4H-SiC (space group P6₃mc), Ti_Si-Oᵢ, 4H polytype, 0 charge state, C site with 4 Si neighbors at 1.88–1.90 Å and Si site with 4 C neighbors at 1.88–1.89 Å by r²SCAN (remark: such values missed their lab check) => initial-state C 1s binding-energy shift from the perfect crystal (one atom 1.5 Å from the defect's centre) 0.63 eV, initial-state C 1s binding-energy shift from the perfect crystal (mean over 2 atoms 2.3 Å from the defect's centre) -0.39 eV, initial-state Si 2p binding-energy shift from the perfect crystal (one atom 2.5 Å from the defect's centre) 0.30 eV, initial-state C 1s binding-energy shift from the perfect crystal (one atom 2.7 Å from the defect's centre) -0.19 eV, initial-state C 1s binding-energy shift from the perfect crystal (one atom 2.8 Å from the defect's centre) -0.53 eV, initial-state Si 2p binding-energy shift from the perfect crystal (mean over 2 atoms 2.8 Å from the defect's centre) -0.29 eV
diamond (C), S_C-Hᵢ, q = -1 by r²SCAN (remark: such values missed their lab check; one k-point can split like atoms by about 0.3 eV) => initial-state C 1s binding-energy shift from the perfect crystal (mean over 2 atoms 2.4 Å from the defect's centre, the higher in value of 2 sorts there) -0.56 eV, initial-state C 1s binding-energy shift from the perfect crystal (mean over 2 atoms 2.5 Å from the defect's centre) -0.80 eV, initial-state C 1s binding-energy shift from the perfect crystal (mean over 2 atoms 2.8 Å from the defect's centre) -0.93 eV, initial-state C 1s binding-energy shift from the perfect crystal (one atom 3.1 Å from the defect's centre) -0.66 eV, initial-state C 1s binding-energy shift from the perfect crystal (one atom 3.8 Å from the defect's centre) -0.83 eV